Crystal; Symmetry; Method; Hyperbolic spectral bandwidth Δ(ħω) [eV]; Absorptive part ε_2 of the interband dielectric function averaged from 800 to 2500 nm
Co3 Ge1 Zr2; R-3m; DFT-r2SCAN; 0.00; 43
Ca2 Cu1 Rh4 Sb3; P-4m2; DFT-r2SCAN; 0.00; 33
Zr3Cu4Al2; C2/m; DFT-r2SCAN; 0.00; 42
RhPt5Zn6; P2/m; DFT-r2SCAN; 0.00; 17